Calculated properties

formula  symmetry  theory  elastic stiffness constant C44 [GPa]  ν_H  v_L (polycrystal) [km/s]  transverse wave speed c_T in a polycrystalline solid [km/s]  Debye temperature from elastic constants [K]
tetragonal intermetallic PtCuAl2  P4mm, tetragonal  PET-OMat-S (machine-learned potential)  13.64  0.392  4.300  1.810  249.6